trigonal Sn6PtSr2 (No. 164); r²SCAN; formation energy from the elements: -0.5 eV/atom
ZrSnSe4 (Pmn21), sheet, 1 layer; r2SCAN+D3(BJ); formation energy from the elements: -0.9 eV/atom
orthorhombic Cu2MnGe (No. 63); GGA-PBEsol; formation energy from the elements: 0.0 eV/atom
MoMn2Al (Fm-3m); LDA (remark: doubtful: it includes the strain energy of another functional's geometry); formation energy from the elements: 0.1 eV/atom
triclinic PdTi2S6 (No. 2), 2D sheet, 1-layer; rVV10; formation energy from the elements: -0.9 eV/atom
orthorhombic InMo4CrV6 (No. 44); SevenNet-l3i5 (machine-learned potential); formation energy from the elements: -0.1 eV/atom
SnGeSb4Te8 (Pm), sheet, 1 layer; r2SCAN+D3(BJ) (remark: doubtful: it includes the strain energy of another functional's geometry); formation energy from the elements: -0.1 eV/atom
CoCuAgAl2 (Cmcm); GGA-PBEsol; formation energy from the elements: 0.2 eV/atom
Ti5Si3O (P63/mcm); MACE-MPA-0 (machine-learned potential); formation energy from the elements: -1.2 eV/atom
monoclinic ordered Ta0.5Nb2.5B4 (No. 5); GGA-PBEsol; formation energy from the elements: -0.9 eV/atom
monoclinic Sn4Se3S2 (No. 8); r²SCAN; formation energy from the elements: -0.4 eV/atom
cubic ZrAg3NaS4 (No. 215); r2SCAN+rVV10; formation energy from the elements: -0.9 eV/atom